Ge2O8PbSi (Cmmm) | MACE-MPA-0+D3(BJ) (machine-learned potential) | lowest zone-center optical phonon frequency (negative if imaginary) 97.48 cm⁻¹
CoAl3 (Pm-3m), +1.5% uniaxial strain along [111] | DFT (PBEsol) | lowest zone-center optical phonon frequency (negative if imaginary) 128.3 cm⁻¹
LiInO2 (P4/nmm), +0.75% biaxial strain in the (001) plane | PBE+D3(BJ) | lowest zone-center optical phonon frequency (negative if imaginary) 52.80 cm⁻¹
O6SnSr2Ti (P4/mmm), at 9 GPa | PET-OMAD-S (machine-learned potential) | lowest zone-center optical phonon frequency (negative if imaginary) -133.8 cm⁻¹